Calculated properties

* Ga2AlBP4 (space group Amm2): GFN1-xTB (tight binding) minimum optical phonon frequency ω_min at the Γ point (imaginary modes negative) 71.91 cm^-1
* Ba2CuNiO4 (space group C2/m), biaxially strained by -3% in the (001) plane: r²SCAN minimum optical phonon frequency ω_min at the Γ point (imaginary modes negative) 41.53 cm^-1
* ZrTa2C (space group Cmmm), biaxially strained by +1% in the (001) plane: HSE minimum optical phonon frequency ω_min at the Γ point (imaginary modes negative) 119.7 cm^-1
* tungsten triselenide (space group Pm-3m), biaxially strained by +2.4% in the (001) plane: vdW-DF-cx (remark: doubtful) minimum optical phonon frequency ω_min at the Γ point (imaginary modes negative) -89.09 cm^-1
* YSc2InN (space group P4/mmm), -0.75% uniaxial strain along [110]: HSE12 minimum optical phonon frequency ω_min at the Γ point (imaginary modes negative) 115.1 cm^-1
* Sc6YInO12 (space group R-3): HSEsol minimum optical phonon frequency ω_min at the Γ point (imaginary modes negative) 117.3 cm^-1
* K2ThCu2S4 (space group C2/m), P = 1.5 GPa: HISS minimum optical phonon frequency ω_min at the Γ point (imaginary modes negative) 76.04 cm^-1
* Hf5S3Se5Te2 (space group P3m1), +1.5% biaxial strain in the (0001) plane: rVV10 minimum optical phonon frequency ω_min at the Γ point (imaginary modes negative) 12.02 cm^-1
* Na2SnCd2Te4 (space group C2/m): HSE minimum optical phonon frequency ω_min at the Γ point (imaginary modes negative) -44.85 cm^-1
* Sc6SbAs2Se3 (space group C2/m): r²SCAN minimum optical phonon frequency ω_min at the Γ point (imaginary modes negative) 80.09 cm^-1
* SiH3I (space group Pmn21): LDA minimum optical phonon frequency ω_min at the Γ point (imaginary modes negative) 42.03 cm^-1
* ScCu3Al2O6 (space group P-3m1): PET-MAD-S 1.6 (machine-learned potential) minimum optical phonon frequency ω_min at the Γ point (imaginary modes negative) 52.04 cm^-1
* La4Y2O9 (space group P-3m1): GGA-PBEsol minimum optical phonon frequency ω_min at the Γ point (imaginary modes negative) 52.35 cm^-1, average high-frequency dielectric constant 4.784, average lattice thermal conductivity at room temperature 2.433 W m-1 K-1, κ_lat ⊥ c at room temperature 2.488 W m-1 K-1, κ_L along the c axis at room temperature 2.323 W m-1 K-1, average κ_L at room temperature (isotopically pure) 2.434 W m-1 K-1
* FrK2F3 (space group P-3m1): SG4 minimum optical phonon frequency ω_min at the Γ point (imaginary modes negative) 48.29 cm^-1, average high-frequency dielectric constant 2.249, static refractive index n(0) averaged over directions 1.500, optical anisotropy Δn (n_e − n_o) -0.036
* magnesium selenide (space group R3m), under uniaxial strain of +0.8% in the [1-100] direction: r²SCAN minimum optical phonon frequency ω_min at the Γ point (imaginary modes negative) 52.83 cm^-1, average lattice thermal conductivity at room temperature 20.63 W m-1 K-1, κ_lat ⊥ c at room temperature 21.23 W m-1 K-1, κ_L along the c axis at room temperature 19.44 W m-1 K-1, average κ_L at room temperature (isotopically pure) 22.80 W m-1 K-1
* HfZrC (space group P3m1): r²SCAN minimum optical phonon frequency ω_min at the Γ point (imaginary modes negative) 152.8 cm^-1, ab-plane electron-phonon resistivity at room temperature 20.52 uOhm cm, c-axis electron-phonon resistivity at room temperature 47.01 uOhm cm, electron-phonon coupling strength λ 0.299, electron mean free path at room temperature 6.760 nm
* BaSbAsO6 (space group P312), at 16 GPa: SevenNet-l3i5+D3(BJ) (machine-learned potential) minimum optical phonon frequency ω_min at the Γ point (imaginary modes negative) 89.87 cm^-1
* CaSn2Sb (space group P4/mmm), biaxially strained by -4.5% in the (001) plane: HSE minimum optical phonon frequency ω_min at the Γ point (imaginary modes negative) 42.63 cm^-1
* BeCdGe2Bi4 (space group I-4), same cell size and shape as BeCdSn2Bi4: PET-OMat-S (machine-learned potential) minimum optical phonon frequency ω_min at the Γ point (imaginary modes negative) 36.24 cm^-1
* aluminum monosulfide (space group Fmm2): LDA minimum optical phonon frequency ω_min at the Γ point (imaginary modes negative) 80.47 cm^-1
* Pd2InGa (space group P4/mmm): HSE minimum optical phonon frequency ω_min at the Γ point (imaginary modes negative) 71.77 cm^-1
* Sc3RhNi2 (space group P4/mmm): MACE-MPA-0 (machine-learned potential) minimum optical phonon frequency ω_min at the Γ point (imaginary modes negative) 83.17 cm^-1
* Cs2RbMg3H9 (space group R-3m): HSE minimum optical phonon frequency ω_min at the Γ point (imaginary modes negative) 55.03 cm^-1
* AlAgZn (space group P-6m2), same cell size and shape as MgAgZn: HSE minimum optical phonon frequency ω_min at the Γ point (imaginary modes negative) -35.89 cm^-1